Q: What does ωB97M-V//ωB97X-D3(BJ) give for the gas-phase dissociative ionization e⁻ + RhMeCl → RhCl⁺ + CH3 + 2 e⁻ (remark: not checked against measurements)?
A: The thermochemical threshold energy at 0 K is 11.08 eV.

Q: What does B2GP-PLYP-D3(BJ)//ωB97X-D3(BJ) give for the gas-phase dissociative ionization e⁻ + Sb(SH)2 → Sb(SH) + SH⁺ + 2 e⁻ (remark: not checked against measurements)?
A: The thermochemical threshold energy at 0 K is 12.72 eV.

Task: estimate the PBE0-D3(BJ)//ωB97X-D3(BJ) result for the gas-phase dissociative ionization e⁻ + Hthd → (CH3)3CC(O)CHC(OH)C(CH2)(CH3)2 + H⁺ + 2 e⁻ (parent molecule: 2,2,6,6-tetramethyl-3,5-heptanedione (enol)).
Answer: thermochemical threshold energy at 0 K 17.82 eV

Q: What does ωB97M-V//ωB97X-D3(BJ) give for the gas-phase dissociative electron attachment e⁻ + ZnEt(tBu) → ZnEt⁻ + tBu (remark: not checked against measurements)?
A: The thermochemical threshold energy at 0 K is 1.70 eV.

Task: estimate the ωB97M-V//ωB97X-D3(BJ) result for the dissociative attachment of a free electron to IrClBr (gas phase, products IrBr⁻ and Cl) (remark: not checked against measurements; a ground state's spin is unsure).
Answer: thermochemical threshold energy at 0 K 2.04 eV

Task: estimate the CCSD(T)//ωB97X-D3(BJ) result for the gas-phase dissociative ionization e⁻ + SiHEt3 → SiEt3 + H⁺ + 2 e⁻ (remark: not checked against measurements).
Answer: thermochemical threshold energy at 0 K 17.60 eV

Task: estimate the B2GP-PLYP-D3(BJ)//ωB97X-D3(BJ) result for the gas-phase dissociative electron attachment e⁻ + Hacac → CH3C(OH)CHCO + CH3⁻ (parent molecule: acetylacetone (enol)) (remark: not checked against measurements).
Answer: thermochemical threshold energy at 0 K 3.74 eV

Q: What does ωB97M-V//ωB97X-D3(BJ) give for the electron-impact fragmentation of IrOCl<sub>4</sub> gas into the cation IrOCl<sub>3</sub>⁺ and the atomic anion Cl⁻ (remark: not checked against measurements)?
A: The thermochemical threshold energy at 0 K is 7.84 eV.

Task: estimate the CCSD(T)//ωB97X-D3(BJ) result for dissociative electron attachment to gas-phase MoCl<sub>4</sub> yielding Cl⁻ and MoCl<sub>3</sub> (remark: not checked against measurements).
Answer: thermochemical threshold energy at 0 K -0.19 eV

Task: estimate the CCSD(T)//ωB97X-D3(BJ) result for dissociative electron capture by gaseous CO(OH)<sub>2</sub> to form atomic oxygen and C(OH)<sub>2</sub>⁻ (a loose cluster of fragments) (parent molecule: carbonic acid) (remark: not checked against measurements).
Answer: thermochemical threshold energy at 0 K 5.14 eV

Task: estimate the r2SCAN-D4//ωB97X-D3(BJ) result for the gas-phase dissociative electron attachment e⁻ + MoCp(CO)3 → Mo(CO)3⁻ + Cp (remark: not checked against measurements).
Answer: thermochemical threshold energy at 0 K 2.34 eV

Task: estimate the PBE0-D3(BJ)//ωB97X-D3(BJ) result for the gas-phase ion-pair formation e⁻ + TiCl2(NEt2) → TiCl(NEt2)⁺ + Cl⁻ + e⁻ (remark: not checked against measurements).
Answer: thermochemical threshold energy at 0 K 7.50 eV